Mg₂B₂₄C in P4̄n2, C-site vacancy by r²SCAN with HSE06 band edges => zero phonon line (hole capture at charge -2) 2.16 eV, relaxation energy (hole capture at charge -2) 0.34 eV, mean phonon energy (hole capture at charge -2) 65 meV, emission peak if radiative (hole capture at charge -2) 1.82 eV, emission width at 300 K (hole capture at charge -2) 0.38 eV
zinc hexafluorostannate (ZnSnF₆) in R3̄, Sb dopant on a Sn site by r²SCAN with HSE06 band edges (remark: further charges may be stable) => zero phonon line (hole capture at charge -1) 5.04 eV
4H-carborundum, vanadium dopant on a Si site, Wyckoff position 2a (0, 0, 0) by DD-RSH-CAM => zero phonon line (hole capture at charge -1) 1.80 eV, emission peak if radiative (hole capture at charge -1) 1.39 eV
yttrium vanadate (YVO₄) in Cmcm, Co dopant on an Y site by r²SCAN with HSE06 band edges => zero phonon line (hole capture at charge -1) 2.44 eV, relaxation energy (hole capture at charge -1) 0.73 eV, mean phonon energy (hole capture at charge -1) 83 meV, emission peak if radiative (hole capture at charge -1) 1.71 eV, emission width at 300 K (hole capture at charge -1) 0.60 eV
BiMgVO5 in P21/c, V on Mg's site by r²SCAN with HSE06 band edges (remark: further charges may be stable) => zero phonon line (electron capture at charge +2) 2.37 eV, relaxation energy (electron capture at charge +2) 0.79 eV, mean phonon energy (electron capture at charge +2) 74 meV, lower bound on the Huang Rhys factor (electron capture at charge +2) 10.7, classical barrier to nonradiative capture (electron capture at charge +2) 0.79 eV, emission peak if radiative (electron capture at charge +2) 1.58 eV
trilithium niobate (Li₃NbO₄) in I4̄3m, W dopant on a Nb site by r²SCAN with HSE06 band edges => zero phonon line (hole capture at charge 0) 4.54 eV, relaxation energy (hole capture at charge 0) 1.11 eV, mean phonon energy (hole capture at charge 0) 79 meV, lower bound on the Huang Rhys factor (hole capture at charge 0) 14.1, classical barrier to nonradiative capture (hole capture at charge 0) 2.65 eV, emission peak if radiative (hole capture at charge 0) 3.43 eV
diamond-cubic Ge in Fd-3m, Ru on Ge's site by HSE (remark: further charges may be stable) => zero phonon line (hole capture at charge -1) 0.57 eV, relaxation energy (hole capture at charge -1) 0.22 eV, mean phonon energy (hole capture at charge -1) 22 meV, lower bound on the Huang Rhys factor (hole capture at charge -1) 10.2, classical barrier to nonradiative capture (hole capture at charge -1) 0.13 eV, emission peak if radiative (hole capture at charge -1) 0.34 eV
α-B in R-3m, interstitial B by r²SCAN with HSE06 band edges (remark: further charges may be stable) => zero phonon line (electron capture at charge +1) 1.05 eV, relaxation energy (electron capture at charge +1) 0.22 eV, mean phonon energy (electron capture at charge +1) 66 meV, emission peak if radiative (electron capture at charge +1) 0.83 eV, emission width at 300 K (electron capture at charge +1) 0.31 eV
scheelite SrWO4 in I41/a, interstitial W by r²SCAN with HSE06 band edges (remark: further charges may be stable) => zero phonon line (electron capture at charge +3) 3.47 eV, relaxation energy (electron capture at charge +3) 0.95 eV, mean phonon energy (electron capture at charge +3) 48 meV, lower bound on the Huang Rhys factor (electron capture at charge +3) 19.6, classical barrier to nonradiative capture (electron capture at charge +3) 1.68 eV, emission peak if radiative (electron capture at charge +3) 2.52 eV
zinc-blende GeSi, Mg dopant on a Si site by HSE (remark: further charges may be stable) => zero phonon line (hole capture at charge -2) 0.70 eV, relaxation energy (hole capture at charge -2) 0.15 eV, mean phonon energy (hole capture at charge -2) 35 meV, emission peak if radiative (hole capture at charge -2) 0.55 eV, emission width at 300 K (hole capture at charge -2) 0.22 eV
alpha-germanium(II) telluride in R3m, Al dopant on a Ge site by DD-RSH-CAM => zero phonon line (electron capture at charge 0) 0.32 eV, relaxation energy (electron capture at charge 0) 0.08 eV, emission peak if radiative (electron capture at charge 0) 0.23 eV, emission width at 300 K (electron capture at charge 0) 0.16 eV
CsNbB₂O₆ in Pmn2₁, interstitial B by r²SCAN with HSE06 band edges => zero phonon line (hole capture at charge +2) 3.11 eV, relaxation energy (hole capture at charge +2) 1.10 eV, mean phonon energy (hole capture at charge +2) 109 meV, classical barrier to nonradiative capture (hole capture at charge +2) 0.92 eV, emission peak if radiative (hole capture at charge +2) 2.01 eV, emission width at 300 K (hole capture at charge +2) 0.83 eV